First-principles data

At the r2SCAN meta-GGA level, Fe5Rh2Pt (I4/mmm) shows an Im ε_inter at ħω = 3 eV of 17 and an Im ε_inter at ħω = 5 eV of 6.6.
According to r2SCAN meta-GGA, Zr2HfSc3 (No. 59) has an Im ε_inter at ħω = 3 eV of 12 and an Im ε_inter at ħω = 5 eV of 5.8.
At the r2SCAN meta-GGA level, Ga4Ir2Sr3 (No. 12) shows an Im ε_inter at ħω = 3 eV of 9.9 and an Im ε_inter at ħω = 5 eV of 4.5.
According to r2SCAN meta-GGA, RuCr4Ta5 (No. 123) has an Im ε_inter at ħω = 0.5 eV of 47, an Im ε_inter at ħω = 0.75 eV of 57, an Im ε_inter at ħω = 1 eV of 40, an Im ε_inter at ħω = 1.25 eV of 29, an Im ε_inter at ħω = 1.5 eV of 26 and an Im ε_inter at ħω = 2 eV of 25.